Computed values

Within GFN1-xTB (tight binding), CuPt-ordered Ga0.5Al0.5As (R3m) is found to have an average volume per atom of 22.8 Å3/atom.
Within PBE, trigonal GaAlNP (P3m1) (remark: doubtful) is found to have an elastic tensor component C44 of 51.82 GPa, a polycrystalline Poisson's ratio ν (Hill average) of 0.257, a Vickers hardness (empirical model) of 9.283 GPa, a polycrystalline longitudinal sound velocity of 7.078 km/s, a transverse wave speed cT in a polycrystalline solid of 4.049 km/s and a θD from the mean sound velocity of 535.1 K.
trigonal In2Ga3AlP6 (P3m1) was studied in PBEsol, where its ρ equals 4.123 g/cm3, its average nearest-neighbor distance equals 2.398 Å, its unit-cell parameter a equals 3.937 Å, its unit-cell edge length c equals 19.55 Å and its avg. NN distance at the P site (4 neighbors) equals 2.424 Å.
monoclinic CSi2 (C2/m) (-2.4% (100) biaxial strain) was studied in r2SCAN, where its total density of states (TDOS) at EF equals 0.194 states/eV per atom.